Computed values

the gas-phase dissociative ionization e⁻ + As(NH2) → As⁺ + NH2 + 2 e⁻ by r2SCAN-D4//ωB97X-D3(BJ) (remark: not checked against measurements; a ground state's spin is unsure; an atom's spin-orbit lowering may be too small) => thermochemical threshold Eth(0 K) 12.57 eV
the gas-phase dissociative electron attachment e⁻ + IrF3 → IrF2 + F⁻ by r2SCAN-D4//ωB97X-D3(BJ) (remark: not checked against measurements) => thermochemical threshold Eth(0 K) 0.35 eV
gas-phase dissociative electron attachment e⁻ + MnMe → Mn + CH3⁻ by PBE0-D3(BJ)//ωB97X-D3(BJ) (remark: not checked against measurements; a ground state's spin is unsure) => thermochemical threshold Eth(0 K) 1.62 eV
gas-phase ion-pair formation e⁻ + IrCp(py) → Ir(py)⁺ + Cp⁻ + e⁻, py: pyridine by r2SCAN-D4//ωB97X-D3(BJ) (remark: not checked against measurements) => thermochemical threshold Eth(0 K) 9.88 eV
gas-phase dissociative electron attachment e⁻ + 4-ClC6H4NH2 → C6H6N⁻ (SMILES Nc1cc[c]cc1) + Cl, parent molecule: 4-chloroaniline by PBE0-D3(BJ)//ωB97X-D3(BJ) (remark: not checked against measurements) => thermochemical threshold Eth(0 K) 3.37 eV
gas-phase dissociative electron attachment e⁻ + AlCp → Al⁻ + Cp by B2GP-PLYP-D3(BJ)//ωB97X-D3(BJ) (remark: not checked against measurements) => thermochemical threshold Eth(0 K) 3.71 eV
gas-phase dissociative electron attachment e⁻ + NEtMe → CH3NCHCH3 + H⁻, parent molecule: ethylmethylaminyl radical by CCSD(T)//ωB97X-D3(BJ) (remark: not checked against measurements) => thermochemical threshold Eth(0 K) 0.50 eV
gas-phase dissociative electron attachment e⁻ + Ru(CO)3(thf) → Ru(CO)2(thf)⁻ + CO, thf: tetrahydrofuran by ωB97M-V//ωB97X-D3(BJ) (remark: not checked against measurements) => thermochemical threshold Eth(0 K) 1.04 eV
formation of the ReO2Br⁺/O⁻ ion pair in electron collisions with free ReO3Br molecules by r2SCAN-D4//ωB97X-D3(BJ) (remark: not checked against measurements) => thermochemical threshold Eth(0 K) 14.27 eV
gas-phase dissociative ionization e⁻ + Mo(NtBu)2(NMe2)2 → Mo(NtBu)(NMe2)2⁺ + NtBu + 2 e⁻ by B2GP-PLYP-D3(BJ)//ωB97X-D3(BJ) (remark: not checked against measurements) => thermochemical threshold Eth(0 K) 10.77 eV
process AlClI(g) + e⁻ → AlI(g) + Cl⁺(g) + 2e⁻ by r2SCAN-D4//ωB97X-D3(BJ) (remark: not checked against measurements) => thermochemical threshold Eth(0 K) 16.43 eV
gas-phase dissociative ionization e⁻ + SnCl(OMe) → SnCl⁺ + OCH3 + 2 e⁻ by r2SCAN-D4//ωB97X-D3(BJ) (remark: not checked against measurements) => thermochemical threshold Eth(0 K) 10.54 eV
gas-phase dissociative electron attachment e⁻ + GeCl(OMe) → Ge(OMe)⁻ + Cl by ωB97M-V//ωB97X-D3(BJ) (remark: not checked against measurements) => thermochemical threshold Eth(0 K) 3.70 eV
electron-attachment-induced cleavage of vapor-phase MoF2Cl into neutral MoF2 and the atomic chlorine anion by r2SCAN-D4//ωB97X-D3(BJ) (remark: not checked against measurements) => thermochemical threshold Eth(0 K) 0.64 eV
formation of the IrHF2⁺/F⁻ ion pair in electron collisions with free IrHF3 molecules by ωB97M-V//ωB97X-D3(BJ) (remark: not checked against measurements) => thermochemical threshold Eth(0 K) 9.91 eV
the gas-phase ion-pair formation e⁻ + MoMe2 → MoMe⁺ + CH3⁻ + e⁻ by r2SCAN-D4//ωB97X-D3(BJ) (remark: not checked against measurements) => thermochemical threshold Eth(0 K) 9.88 eV